Simulation summary

K$_4$IClBr$_2$ (space group I-4, no. 82), (001) plane strained biaxially by +2.25%, remaining dimensions unchanged
functional: WC
theoretical direct band gap: 4.063 eV

Hf$_2$Zr$_2$C (space group P4/mmm, no. 123)
functional: PBEsol
remark: without LO-TO splitting
highest Γ-point phonon frequency: 517 cm⁻¹

AlGa3TiO8 (space group Cm)
functional: LDA
remark: doubtful
CBM effective mass: 1.20 mₑ

SrMgZnGa$_2$ (space group I-4m2, no. 119), -0.75% isotropic strain within the (110) plane
functional: PET-MAD-S 1.6 (machine-learned potential)
cell volume per atom: 22 Å³ per atom